Computed values

compound; symmetry; case; theory; remark; result; lab value
Li2MgCr3O8; R-3m; -; r²SCAN; -; maximum local spin moment 2.110 μ_B; -
Sn2GeSi3N8; Pm; -; PBE0@PBE; -; calculated minimum vertical band gap 4.035 eV; -
Mg2Pb4S5Se; P3m1; -; revPBE; doubtful: it includes the strain energy of another functional's geometry; heat of formation -0.7 eV atom⁻¹; -
WO3; P4/nmm; +3% uniaxial strain along [110]; GGA-PBEsol; doubtful; lowest optical phonon frequency at Γ (imaginary shown as negative) -374.7 cm⁻¹; -
GaAlPSb; P2221; -; PET-OMAD-S (machine-learned potential); -; volume per atom 24 Å^3/atom; -
Zr2CN; Pm; -; r²SCAN; -; heat of formation -1.4 eV atom⁻¹; -
LiFeAs2O7; C2; -; GGA-PBE; -; maximum local spin moment 4.014 μ_B; ordered moment 4.28 μB (for Fe, incommensurate spiral structure, neutron powder diffraction)
SnSi4C5; P3m1; [1-100]–[11-20] shear strain: +3.38%; PET-OMAD-S (machine-learned potential); -; "strain energy 6.106 meV per atom; stress in shear 5.038 GPa"; -